1. Hg3NBr3 [Pm, no. 6]: AM05 electron effective mass 0.14 electron masses
2. RbK2H2F [I4/mmm]: MS1 electron effective mass 0.86 electron masses
3. indium scandium oxide InScO3 [R3c, no. 161]: SOGGA electron effective mass 0.38 electron masses
4. Pb2ScNbO6 (lead scandium niobate) [P4/mmm, no. 123]: HSE06 hybrid DFT (remark: doubtful) electron effective mass 0.46 electron masses
5. ordered PbS0.2Se0.8 [I4/mmm, no. 139]: BEEF-vdW electron effective mass 0.16 electron masses
6. NaNCO [R3m, no. 160]: r2SCAN+rVV10 electron effective mass 0.62 electron masses
7. Al3AsSb2 [Pmm2, no. 25]: TASK electron effective mass 0.26 electron masses
8. IrPSe [P213, no. 198]: HSEsol+SOC electron effective mass 0.52 electron masses
9. Sn2GeSiO8 [Cmm2, no. 35]: DFT (PBEsol) electron effective mass 0.23 electron masses
10. Hg2MgSeTe2 [Cm, no. 8]: r2SCAN meta-GGA electron effective mass 0.05 electron masses
11. CaMgSbH [P4/nmm, no. 129]: mBJ electron effective mass 0.40 electron masses
12. RbCdIrCl6 [P312]: HISS (remark: doubtful) electron effective mass 3.97 electron masses